Computed values

| formula | space group | method | remark | result |
|---|---|---|---|---|
| orthorhombic In₂Al₂GaN₄As | Imm2 | SevenNet-l3i5 (machine-learned potential) | - | isotropic shear modulus μ (Hill approximation) 48.50 GPa; aggregate Young's modulus Y (VRH) 127.3 GPa; polycrystalline Poisson's ratio ν (Hill average) 0.312; calculated Vickers hardness (empirical relation) 7.324 GPa; polycrystalline longitudinal sound velocity 5.687 km s⁻¹; transverse sound velocity v_t of the polycrystalline aggregate 2.974 km s⁻¹ |
| monoclinic lanthanum scandium gold oxide (LaScAu₂O₆) | P2/m | PBEsol | - | isotropic shear modulus μ (Hill approximation) 31.24 GPa; aggregate Young's modulus Y (VRH) 85.66 GPa; polycrystalline Poisson's ratio ν (Hill average) 0.371; polycrystalline longitudinal sound velocity 4.405 km s⁻¹; transverse sound velocity v_t of the polycrystalline aggregate 1.994 km s⁻¹; Debye temperature from elastic constants 276.1 K |
| tetragonal barium magnesium gallium silicide (BaMg₄Ga₂Si) | P4/mmm | PET-MAD-S 1.6 (machine-learned potential) | - | isotropic shear modulus μ (Hill approximation) 31.40 GPa; aggregate Young's modulus Y (VRH) 76.61 GPa; elastic constant C11 79.51 GPa; elastic constant C12 31.29 GPa; elastic constant C13 26.35 GPa; elastic constant C33 83.18 GPa |
| tetragonal rubidium potassium magnesium antimonide (RbKMg₂Sb₂) | P4mm | PBEsol | - | isotropic shear modulus μ (Hill approximation) 14.45 GPa; aggregate Young's modulus Y (VRH) 36.03 GPa; elastic constant C11 54.91 GPa; elastic constant C12 8.03 GPa; elastic constant C13 14.08 GPa |
| orthorhombic K₂CuBi intermetallic | Cmcm | PET-MAD-S 1.6 (machine-learned potential) | - | isotropic shear modulus μ (Hill approximation) 9.20 GPa; aggregate Young's modulus Y (VRH) 23.52 GPa; polycrystalline Poisson's ratio ν (Hill average) 0.278; polycrystalline longitudinal sound velocity 2.658 km s⁻¹; transverse sound velocity v_t of the polycrystalline aggregate 1.473 km s⁻¹; Debye temperature from elastic constants 150.3 K |
| trigonal Ti₄CAs₂N | P-3m1 | PET-OMAD-S (machine-learned potential) | - | isotropic shear modulus μ (Hill approximation) 94.78 GPa; aggregate Young's modulus Y (VRH) 240.9 GPa; elastic constant C11 260.1 GPa; elastic constant C12 113.4 GPa; elastic constant C13 140.3 GPa; elastic constant C33 274.0 GPa |
| trigonal silver indium sulfide (AgInS₂) | P3m1 | r2SCAN | - | isotropic shear modulus μ (Hill approximation) 17.40 GPa; aggregate Young's modulus Y (VRH) 48.28 GPa; elastic constant C11 100.2 GPa; elastic constant C12 52.84 GPa; elastic constant C13 50.98 GPa |
| hexagonal sodium cadmium antimonide (NaCdSb) | P6₃/mmc | PBEsol | - | isotropic shear modulus μ (Hill approximation) 13.36 GPa; aggregate Young's modulus Y (VRH) 34.05 GPa; elastic constant C11 84.64 GPa; elastic constant C12 39.85 GPa; elastic constant C13 15.90 GPa; elastic constant C33 13.99 GPa |
| GeGaSbSe | P3m1 | BEEF-vdW | - | isotropic shear modulus μ (Hill approximation) 11.67 GPa; aggregate Young's modulus Y (VRH) 28.04 GPa; elastic constant C11 70.41 GPa; elastic constant C12 14.94 GPa; elastic constant C13 5.24 GPa |
| orthorhombic Sr₂Cu₂Al intermetallic | Immm | MACE-MPA-0 (machine-learned potential) | - | isotropic shear modulus μ (Hill approximation) 19.30 GPa; aggregate Young's modulus Y (VRH) 47.99 GPa; polycrystalline Poisson's ratio ν (Hill average) 0.243; polycrystalline longitudinal sound velocity 3.667 km s⁻¹; transverse sound velocity v_t of the polycrystalline aggregate 2.136 km s⁻¹; Debye temperature from elastic constants 238.6 K |
| monoclinic Bi₂Se₂IBr | Pm | MACE-MPA-0+D3(BJ) (machine-learned potential) | - | isotropic shear modulus μ (Hill approximation) 10.01 GPa; aggregate Young's modulus Y (VRH) 26.32 GPa; polycrystalline Poisson's ratio ν (Hill average) 0.315 |
| BaRh2GeAs | I4mm | MACE-MPA-0 (machine-learned potential) | - | isotropic shear modulus μ (Hill approximation) 36.27 GPa; aggregate Young's modulus Y (VRH) 93.07 GPa; elastic constant C11 131.2 GPa; elastic constant C12 54.66 GPa; elastic constant C13 53.58 GPa; elastic constant C33 79.22 GPa |
| Cs4RbAgO2Te | P4/mmm | GAM | - | isotropic shear modulus μ (Hill approximation) 6.44 GPa; aggregate Young's modulus Y (VRH) 17.05 GPa; elastic constant C11 26.96 GPa; elastic constant C12 7.53 GPa; elastic constant C13 11.08 GPa; elastic constant C33 32.86 GPa |
| trigonal RbPdO₆Br | P312 | PBEsol | - | isotropic shear modulus μ (Hill approximation) 27.31 GPa; aggregate Young's modulus Y (VRH) 70.88 GPa; elastic constant C11 164.2 GPa; elastic constant C12 74.44 GPa; elastic constant C13 20.34 GPa |
| orthorhombic magnesium cadmium zinc selenide (Mg₂Cd₂ZnSe₅) | Imm2 | PET-MAD-S 1.6 (machine-learned potential) | - | isotropic shear modulus μ (Hill approximation) 19.37 GPa; aggregate Young's modulus Y (VRH) 51.49 GPa; polycrystalline Poisson's ratio ν (Hill average) 0.329; polycrystalline longitudinal sound velocity 4.068 km s⁻¹; transverse sound velocity v_t of the polycrystalline aggregate 2.052 km s⁻¹; Debye temperature from elastic constants 229.8 K |
| monoclinic In₂Ga₂S₂TeSe | Pm | PET-MAD-S 1.6 (machine-learned potential) | doubtful: it relaxed to a cell whose proportions differ from the given one's by over 8% | isotropic shear modulus μ (Hill approximation) 17.09 GPa; aggregate Young's modulus Y (VRH) 41.39 GPa; frequency of the highest optical mode at Γ in the computed cell 355.2 cm^-1; mixing energy relative to InGaSSe and InGaSTe in the Pmn21 structure 8.106 meV per atom; polycrystalline Poisson's ratio ν (Hill average) 0.211; polycrystalline longitudinal sound velocity 3.076 km s⁻¹ |
| AlIn3N4 | P-43m | r2SCAN | - | isotropic shear modulus μ (Hill approximation) 68.74 GPa; aggregate Young's modulus Y (VRH) 179.8 GPa; frequency of the highest optical mode at Γ in the computed cell 647.9 cm^-1; mixing energy relative to AlN and InN in the F-43m structure 38.42 meV per atom; polycrystalline Poisson's ratio ν (Hill average) 0.308; calculated Vickers hardness (empirical relation) 10.38 GPa |
| tetragonal Ti₃Mo₂Co intermetallic | P4/mmm | PET-OMat-S (machine-learned potential) | - | isotropic shear modulus μ (Hill approximation) 31.21 GPa; aggregate Young's modulus Y (VRH) 88.14 GPa; elastic constant C11 221.7 GPa; elastic constant C12 153.7 GPa; elastic constant C13 128.4 GPa; elastic constant C33 239.9 GPa |
| hexagonal titanium niobium carbide (TiNbC₂) | P-6m2 | PET-OMAD-S (machine-learned potential) | - | isotropic shear modulus μ (Hill approximation) 79.24 GPa; aggregate Young's modulus Y (VRH) 211.4 GPa; polycrystalline Poisson's ratio ν (Hill average) 0.334 |
| rhombohedral zinc aluminum gallium oxide (Zn₂Al₃GaO₈) | R-3m | MACE-MPA-0 (machine-learned potential) | - | isotropic shear modulus μ (Hill approximation) 90.41 GPa; aggregate Young's modulus Y (VRH) 233.1 GPa; frequency of the highest optical mode at Γ in the computed cell 699.4 cm^-1; mixing energy relative to ZnGa₂O₄ and ZnAl₂O₄ in the Fd-3m structure 7.454 meV per atom; polycrystalline Poisson's ratio ν (Hill average) 0.289; polycrystalline longitudinal sound velocity 7.935 km s⁻¹ |
| rhombohedral magnesium titanium niobium oxide (Mg₂TiNbO₆) | R3 | MACE-MPA-0 (machine-learned potential) | - | isotropic shear modulus μ (Hill approximation) 76.25 GPa; aggregate Young's modulus Y (VRH) 198.4 GPa; elastic constant C11 275.8 GPa; elastic constant C12 126.5 GPa; elastic constant C13 112.6 GPa; elastic constant C33 245.1 GPa |
| tetragonal InB₄N₅ | I-4m2 | SevenNet-l3i5 (machine-learned potential) | - | isotropic shear modulus μ (Hill approximation) 145.7 GPa; aggregate Young's modulus Y (VRH) 360.0 GPa; elastic constant C11 526.4 GPa; elastic constant C12 46.47 GPa; elastic constant C13 128.8 GPa; elastic constant C33 384.6 GPa |
| RbAgF2 | R-3m | PBEsol | - | isotropic shear modulus μ (Hill approximation) 3.33 GPa; aggregate Young's modulus Y (VRH) 9.41 GPa; elastic constant C11 17.25 GPa; elastic constant C12 11.60 GPa; elastic constant C13 20.42 GPa |
| tetragonal TiPtAl₅ intermetallic | P4/mmm | PET-OMAD-S (machine-learned potential) | - | isotropic shear modulus μ (Hill approximation) 51.34 GPa; aggregate Young's modulus Y (VRH) 134.0 GPa; elastic constant C11 194.5 GPa; elastic constant C12 55.61 GPa; elastic constant C13 88.90 GPa; elastic constant C33 173.8 GPa |